DFT results

Compound  Space group  System  Method  Result
SbP4  C2/m  -  r²SCAN+rVV10  energy of formation 0.05 eV per atom
Sr5In2Al3Sn  P-6m2  -  r2SCAN  volume 30.0 Å³ per atom
LiMg2Al2PTe4  C2  -  r2SCAN  bulk modulus 42 GPa
Ti2TcSi2  P4/mbm  -  r2SCAN  density 5.75 g/cm³; energy above competing phases 59 meV/atom; cohesive energy 5.79 eV/atom; states at Fermi level 0.69 per eV per atom
ZrCo2Be2  C2/m  -  r2SCAN  energy of formation -0.16 eV per atom
Cs9SbTe3  Pm-3m  -  r²SCAN+rVV10  net moment 0.00 μB per atom
Dy3SbO6  I2_13  -  r2SCAN  bulk modulus 123 GPa
Zr7Ge2C6  P6_3/mmc  (0001) surface  r2SCAN  work function 5.08 eV
Mg3Rh6Ga2Bi  I4/mmm  -  r2SCAN  shear modulus 32 GPa; Young's modulus 84 GPa
Ca3EuCl4F4  P4mm  He_{i} defect  r2SCAN  binding energy of one added He atom -1.09 eV; volume that one added He atom takes up 12.3 Å³; change of the cell's net moment with one He atom added 0.00 μB
Li2Ca2MgSn2Te6  R3m  -  HSE06  calculated least direct gap 1.14 eV
VCr2C2H  P-3m1  -  PBEsol  density 6.34 g/cm³; energy above competing phases 11 meV/atom; states at Fermi level 0.56 per eV per atom